First-principles data

Y3Bi2S (P-3m1), Mo dopant on a Bi site (Mo_Bi), 1 in every 8 substituted
functional: AM05
density of states N(E) averaged over approximately E_F ± 0.4 eV: 0.431 states/eV per atom

Zr5Ge3O (P63/mcm), neutral O vacancy, 36-atom cell, from the pure elements
functional: r2SCAN+D3(BJ)-ATM
E_form: 5.36 eV

LaNiRuGe2 (I-4m2), neutral La-on-Ru antisite, 25-atom cell
functional: DFT-r2SCAN
mean radial displacement of the defect's first coordination shell (positive outward): 0.338 Å
largest atomic shift in the host crystal: 0.373 Å

Co2HfSi2 (I4/mmm), Ga substituting for Si, 1 in 10
functional: DFT-PBEsol
substitution energy E_sub: 1.27 eV

ScAgSe2 (P-3m1)
functional: DFT-HSE06
calculated largest gap near E_F: 1.534 eV
calculated HOMO-LUMO gap: 1.534 eV

Mo3SnS4Se4 (P3m1), As substituting for S (site 2 of 4), 1 in 12
functional: DFT-HSE06
remark: doubtful: it includes the strain energy of another functional's geometry
substitution energy E_sub: 1.54 eV

Pd3NiSi4 (Pm), neutral vacant Pd site (Va_Pd) (site 3 of 3), 32 atoms per supercell
functional: DFT-HSE06
density of states N(E) averaged over approximately E_F ± 0.4 eV: 0.225 states/eV per atom

Hg5O4Cl2 (Ibam)
functional: evGW0@r2SCAN
calculated largest gap near E_F: 1.619 eV
calculated HOMO-LUMO gap: 1.619 eV